GaNi3Y3 (Cmcm)
functional: r2SCAN meta-GGA
field gradient Vzz (Ga): 5.26 ×10²¹ V/m²
field gradient's asymmetry (Ga): 0.78
quadrupole coupling size (Ga): 21.7 MHz
highest NQR line (Ga): 11.9 MHz

As4Hf2Ni2Pd2Ti (Pm)
functional: r2SCAN meta-GGA
field gradient Vzz (Ti): -2.29 ×10²¹ V/m²
field gradient's asymmetry (Ti): 0.48
quadrupole coupling size (Ti): 13.7 MHz
highest NQR line (Ti): 2.86 MHz

C5H5NICl (P-1)
functional: r²SCAN+rVV10
field gradient Vzz (N): 1.99 ×10²¹ V/m²
field gradient's asymmetry (N): 0.38
quadrupole coupling size (N): 0.983 MHz
highest NQR line (N): 0.830 MHz
field gradient Vzz (I): 6.97 ×10²¹ V/m²
field gradient's asymmetry (I): 0.15

As3La6OP2 (C2/m)
functional: r²SCAN+rVV10
field gradient Vzz (P): -0.33 ×10²¹ V/m²
field gradient's asymmetry (P): 0.70
field gradient Vzz (O): 1.15 ×10²¹ V/m²
field gradient's asymmetry (O): 0.81
quadrupole coupling size (O): 0.710 MHz
highest NQR line (O): 0.194 MHz

PdRh3Ti8 (P4/mmm)
functional: r2SCAN meta-GGA
field gradient Vzz (Pd): -5.73 ×10²¹ V/m²
field gradient's asymmetry (Pd): 0.00
quadrupole coupling size (Pd): 91.5 MHz
highest NQR line (Pd): 27.4 MHz

CF2ScY (P3m1)
functional: r2SCAN meta-GGA
field gradient Vzz (C): -0.125 ×10²¹ V/m²
field gradient's asymmetry (C): 0.00

Ni4Sn2Sr (I4/mcm)
functional: r2SCAN meta-GGA
field gradient Vzz (Sr): 11.3 ×10²¹ V/m²
field gradient's asymmetry (Sr): 0.00
quadrupole coupling size (Sr): 83.5 MHz
highest NQR line (Sr): 13.9 MHz
field gradient Vzz (Ni): -1.77 ×10²¹ V/m²
field gradient's asymmetry (Ni): 0.55

C7H4N4S (P21/c)
functional: r²SCAN+rVV10
field gradient Vzz (S): 16.6 ×10²¹ V/m²
field gradient's asymmetry (S): 0.48
quadrupole coupling size (S): 27.8 MHz
highest NQR line (S): 14.4 MHz

AgCsTe3Ti (P2_1/m)
functional: r²SCAN+rVV10
field gradient Vzz (Cs): -5.60 ×10²¹ V/m²
field gradient's asymmetry (Cs): 0.91
quadrupole coupling size (Cs): 0.465 MHz
highest NQR line (Cs): 0.091 MHz
field gradient Vzz (Ag): 0.63 ×10²¹ V/m²
field gradient's asymmetry (Ag): 0.16

Ca3NiPd (P21/m)
functional: r2SCAN meta-GGA
field gradient Vzz (Ni): -2.54 ×10²¹ V/m²
field gradient's asymmetry (Ni): 1
quadrupole coupling size (Ni): 9.95 MHz
highest NQR line (Ni): 5.74 MHz
field gradient Vzz (Pd): -2.56 ×10²¹ V/m²
field gradient's asymmetry (Pd): 0.39

CaAg4Ge2 (Cmmm)
functional: r2SCAN meta-GGA
field gradient Vzz (Ca): 0.62 ×10²¹ V/m²
field gradient's asymmetry (Ca): 0.19
quadrupole coupling size (Ca): 0.613 MHz
highest NQR line (Ca): 0.131 MHz
field gradient Vzz (Ge): 5.92 ×10²¹ V/m²
field gradient's asymmetry (Ge): 0.01

La4SiTe3 (P2/c)
functional: r²SCAN+rVV10
field gradient Vzz (Si): 0.29 ×10²¹ V/m²
field gradient's asymmetry (Si): 0.52

Cl6LiPa (C2/m)
functional: r²SCAN+rVV10
field gradient Vzz (Li): 0.054 ×10²¹ V/m²
field gradient's asymmetry (Li): 0.12
quadrupole coupling size (Li): 0.052 MHz
highest NQR line (Li): 0.026 MHz
field gradient Vzz (Pa): 11.6 ×10²¹ V/m²
field gradient's asymmetry (Pa): 0.70

Co4Ti5Zr (P4/mmm)
functional: r2SCAN meta-GGA
field gradient Vzz (Zr): -4.05 ×10²¹ V/m²
field gradient's asymmetry (Zr): 0.00
quadrupole coupling size (Zr): 17.2 MHz
highest NQR line (Zr): 5.17 MHz

K2Li2SSe (P4mm)
functional: r2SCAN meta-GGA
field gradient Vzz (S): 0.036 ×10²¹ V/m²
field gradient's asymmetry (S): 0.00
quadrupole coupling size (S): 0.060 MHz
highest NQR line (S): 0.030 MHz

NbRu2Ta6 (C2/m)
functional: r2SCAN meta-GGA
field gradient Vzz (Nb): -1.54 ×10²¹ V/m²
field gradient's asymmetry (Nb): 0.27
quadrupole coupling size (Nb): 11.9 MHz
highest NQR line (Nb): 1.98 MHz
field gradient Vzz (Ru): 6.67 ×10²¹ V/m²
field gradient's asymmetry (Ru): 0.03

CaMg9Y2 (R-3m)
functional: r2SCAN meta-GGA
field gradient Vzz (Ca): 0.24 ×10²¹ V/m²
field gradient's asymmetry (Ca): 0.00
quadrupole coupling size (Ca): 0.235 MHz
highest NQR line (Ca): 0.050 MHz
field gradient Vzz (Y): 1.93 ×10²¹ V/m²
field gradient's asymmetry (Y): 0.00

Ga3PdSr (I4mm)
functional: r2SCAN meta-GGA
field gradient Vzz (Sr): 3.58 ×10²¹ V/m²
field gradient's asymmetry (Sr): 0.00
quadrupole coupling size (Sr): 26.4 MHz
highest NQR line (Sr): 4.40 MHz
field gradient Vzz (Pd): -1.89 ×10²¹ V/m²
field gradient's asymmetry (Pd): 0.00

Mg4PtRuSi2 (P-6m2)
functional: r2SCAN meta-GGA
field gradient Vzz (Ru): -6.86 ×10²¹ V/m²
field gradient's asymmetry (Ru): 0.00
quadrupole coupling size (Ru): 76.3 MHz
highest NQR line (Ru): 22.9 MHz

CaHf7O15 (P-1)
functional: r2SCAN meta-GGA
field gradient Vzz (Ca): -3.04 ×10²¹ V/m²
field gradient's asymmetry (Ca): 0.60
quadrupole coupling size (Ca): 2.99 MHz
highest NQR line (Ca): 0.618 MHz

Br4LiNaSn (Imma)
functional: r²SCAN+rVV10
field gradient Vzz (Na): 0.31 ×10²¹ V/m²
field gradient's asymmetry (Na): 0.43
quadrupole coupling size (Na): 0.788 MHz
highest NQR line (Na): 0.406 MHz
field gradient Vzz (Li): -0.046 ×10²¹ V/m²
field gradient's asymmetry (Li): 0.78

As2SrZn (Pnma)
functional: r2SCAN meta-GGA
field gradient Vzz (Sr): 1.09 ×10²¹ V/m²
field gradient's asymmetry (Sr): 0.76
quadrupole coupling size (Sr): 8.06 MHz
highest NQR line (Sr): 1.28 MHz
field gradient Vzz (Zn): 1.14 ×10²¹ V/m²
field gradient's asymmetry (Zn): 0.50

Au3Cu2Ga2 (C2/m)
functional: r2SCAN meta-GGA
field gradient Vzz (Cu): -2.03 ×10²¹ V/m²
field gradient's asymmetry (Cu): 0.12
quadrupole coupling size (Cu): 10.8 MHz
highest NQR line (Cu): 5.42 MHz
field gradient Vzz (Ga): -7.44 ×10²¹ V/m²
field gradient's asymmetry (Ga): 0.05

Mo3Re2C (P4132)
functional: r2SCAN meta-GGA
field gradient Vzz (Mo): 9.48 ×10²¹ V/m²
field gradient's asymmetry (Mo): 0.27
quadrupole coupling size (Mo): 5.05 MHz
highest NQR line (Mo): 1.49 MHz
field gradient Vzz (Re): 7.87 ×10²¹ V/m²
field gradient's asymmetry (Re): 0.00